{"compound": "gas-phase dissociative electron attachment e⁻ + CH2=CMeCOOMe → CH3C(CH2)CO2 + CH3⁻", "system": "parent molecule: methyl methacrylate", "method": "r2SCAN-D4//ωB97X-D3(BJ)", "remark": "not checked against measurements", "0 K thermochemical limit for the reaction [eV]": 3.31}